Computed values

r2SCAN+rVV10 predicts that a shorted capacitor of polar (Pca21) ZrO2 (001) between Mo(110) electrodes (8 cation planes thick, bcc Mo strained to fit the film, abrupt single-domain model, polarization counted from cubic fluorite, with 1/2 O removed for each outermost cation at its top interface, polarized toward the top interface) (remark: not checked against measurements) has an out-of-plane zero-field polarization of the structure in the film's middle (counted from cubic fluorite) of 50.1 μC/cm², an electric displacement field in the film's middle of 49.2 μC/cm², an out-of-plane strain in the film's middle (relative to the bulk at the same in-plane lattice) of 0.0 % and a mean out-of-plane polar cation-anion offset in the bulk of 0.29 Å. HSE06 (partly with r2SCAN force constants) + T-matrix predicts that a vacancy on O's site in beta-Ga2O3 (space group C2/m) (fourfold O site, charge +2) (remark: not checked against measurements; the defect's scattering is probably a little low; a charged defect's resonance can depend on the cell's size; a lower structure may have been missed; this charge state may not be the stable one) has a lowest resonant phonon-scattering frequency (sharp or broad, from the scattering phase shifts) of 3.3 THz. B3LYP-D4/C-PCM gives the first intermediate in the aqueous cleavage of the Sn-O bond of SnF3-OSi(OH)3 (a cluster model of a silicate of Sn) by F⁻ (3 further explicit waters, etchant at 1 mol/L, a path on which the metal first binds the new group; at this point: with the bond whole and a new group other than water on the metal) a Sn-O distance (bond to the leaving group) of 2.004 Å. HSE06 gives Y on Hf's site next to a vacancy of O in HfZrO4 (space group Pc) (polar orthorhombic phase, Hf and Zr in alternate (001) planes, charge 0, spin 1/2, on the O site with 2 Hf and 1 Zr at a mean 2.11 Å, about C1 symmetry, nucleus: O with 2 Hf at 2.02 to 2.21 Å and 1 Zr at 2.15 Å, 4.05 Å from the atom with the most spin) a principal ¹⁷O hyperfine value (smallest in size) of -6.07 MHz, a principal ¹⁷O hyperfine value (middle in size) of -6.27 MHz, a principal ¹⁷O hyperfine value (largest in size) of -12.8 MHz and a core-polarization part of the isotropic ¹⁷O hyperfine coupling of 1.46 MHz.